Calculated properties

With HSE06 ΔSCF on r²SCAN+rVV10 geometries, we obtain for a surface O atom (bonded to Zn, and to W of the adsorbate; 0.3 Å below the adsorbate-free surface's top heavy atom) beside intact adsorbed WF6 on a-InGaZnO<sub>4</sub> (6.9 OH/nm²) (coverage 0.86 per nm²) (remark: its lab check passed, but had no case like this; one small patch, and a learned potential made the glass; the surface is metastable, as it has a lower form; a bond of the surface opens) a core-level O 1s binding energy (from the vacuum level of the adsorbate-free surface, calibrated to one measured line) of 536.38 eV and a core-level O 1s binding-energy shift (relative to the substrate's own line) of 1.84 eV.
Calculations on the reaction [C5H7O2]* + Ta(NMe2)5 → NMe2* + [C5H7O2]Ta(NMe2)4* (Ta(NMe2)5 = pentakis(dimethylamido)tantalum) at a full inhibitor layer of acetylacetone (enol) (bound by Hacac → C5H7O2* + ½ H2; 2.7 per nm²), less one molecule per cell, on clean W(110) surface (1.48 nm² cell, gas at 10 Pa) with transition-state theory on optB88-vdW//r²SCAN+rVV10 (remark: not checked against measurements; from a constrained structure, not a true saddle; with estimated vibrations) yield a log10 of the rate constant of the reaction from the adsorbed state in s⁻¹ (250 °C) of -22.5.
Calculations on the reaction HfI4 → HfI3* + I* at a full inhibitor layer of butylphosphonic acid (bound by BuPO3H2 → PC4H10O3* + ½ H2; 5.7 per nm²) on clean Ru(0001) surface (1.57 nm² cell, gas at 10 Pa) with transition-state theory on rev-vdW-DF2//r²SCAN+rVV10 (remark: not checked against measurements; from a constrained structure, not a true saddle; the inhibitors move aside, over an unknown barrier; the reference layer relaxed to a lower form; with estimated vibrations) yield a log10 of the rate constant of the reaction from the adsorbed state in s⁻¹ (250 °C) of -53.8.
With harmonic transition-state theory on r²SCAN+rVV10//rev-vdW-DF2, we obtain for the reaction MoO(CH3)* → MoO* + CH3* on Mo(110) (remark: the same calculation in rev-vdW-DF2 missed its lab check on barriers) a log10 of the forward rate constant in s⁻¹ (200 °C) of 8.8, a log10 of the forward rate constant in s⁻¹ (300 °C) of 9.5, a log10 of the forward rate constant in s⁻¹ (400 °C) of 9.9 and a log10 of the backward rate constant in s⁻¹ (300 °C, per site at unit coverages) of 9.7.
Calculations on Pb on Si's site in alpha-quartz SiO2 (space group P3221) with r²SCAN with HSE06 band edges + a polaron self-interaction correction (remark: spin-orbit coupling matters here, and is left out; the host's gap may be too narrow) yield a transition level above valence band (+1/0) of 1.21 eV and a transition level below conduction band (+1/0) of 6.58 eV.
With transition-state theory on RPBE//r²SCAN+rVV10, we obtain for the etch step *AuF2 + *F → AuF3(g) (the Au is an adatom, and takes F from the terrace) on Au(111) with 7.7×10¹⁴ cm⁻² F adsorbed on the terrace (1.16 nm² cell) (remark: not checked against measurements; a higher saddle may lie on the way; a lower path may exist; a structure isn't fully relaxed; the products lie above the transition state) a log10 of the rate constant of crossing the barrier in s⁻¹ (25 °C) of 2.7, a log10 of the rate constant of crossing the barrier in s⁻¹ (250 °C) of 6.8 and a log10 of the rate constant of crossing the barrier in s⁻¹ (600 °C) of 8.9.
With r2SCAN, we obtain for interstitial potassium atom at a pure-edge Lomer dislocation in Si (space group Fd-3m, no. 227) (Burgers vector 1/2⟨110⟩, line along ⟨110⟩, glide plane (001), core structure: 5/7 ring, one defect per 15.4 Å of line) (remark: this method missed its lab check; the crystal between the cell's cores is strongly sheared) a binding energy to the dislocation (positive if they attract, charge +1) of 3.63 eV.
Calculations on Ca-Ti co-doped wurtzite AlN with 4.17% Ca and 4.17% Ti on the cation sites (stress-free, one quasi-random Al44Ca2Ti2N48 cell) with HSE06 (remark: the same calculation in r2SCAN+rVV10 missed its lab check) yield an electromechanical coupling kt² of 8.2 %.
Calculations on one Ge atom in Cu(110) (substitutional site, top surface layer) with r²SCAN+rVV10 on rescaled rev-vdW-DF2 geometries (remark: the same calculation in rev-vdW-DF2 missed its lab check on pure metals) yield a substitution energy (Ge taken from solid Ge, Cu returned to solid Cu) of -0.83 eV and a segregation energy (from the like site 3.7 Å deep, negative if this site is favored) of -0.86 eV.
With HSE06 on r²SCAN+rVV10 geometries, we obtain for a freestanding HfO<sub>2</sub> membrane with (101) faces and 8 cation layers, derived from the polar oIII polymorph (Pca2_1) (polar axis c, at -1.5% biaxial strain, bare, faces named by its polarization as cut) (remark: not checked against measurements; the film left that phase as it relaxed, and what it became depends on the search; the k-mesh can miss a band edge) an ionisation energy (polarization's positive face) of 7.64 eV, an ionisation energy (polarization's negative face) of 7.64 eV, an electron affinity (polarization's positive face) of 2.17 eV, an electron affinity (polarization's negative face) of 2.17 eV and a calculated band gap (counting any surface states) of 5.47 eV.
Calculations on a C atom (in C4H10AlO; bonded to 3 H and C; one of 2 alike) of reacted AlMe2(OiPr) (split into C4H10AlFO (with F from the slab, on F) and CH3 (on Si)) on β-Si3N4(0001) with 6.0 F and 6.0 NH per nm² (coverage 0.67 per nm²) with HSE06 ΔSCF on r²SCAN+rVV10 geometries (remark: not checked against measurements; other products may be lower) yield a core-level C 1s binding-energy shift (relative to C bonded to 3 H and C in gaseous AlMe2(OiPr)) of -0.82 eV.
Calculations on a metal-ferroelectric-metal stack of (001)-oriented P4mm PbTiO<sub>3</sub> and Pd(001) electrodes at zero bias (17 cation planes thick, ending in TiO2, fcc Pd strained to fit the film, abrupt single-domain model) with TASK on r²SCAN+rVV10 geometries (remark: the same calculation in r2SCAN+rVV10 missed its lab check; carriers spilled into the film in r2SCAN+rVV10, so barriers and fields reflect a pinned band edge, not the interface; includes any change in the interface's bonding) yield a change in the electron barrier on polarization switching (pointing away from the electrode minus toward it) of 1.26 eV.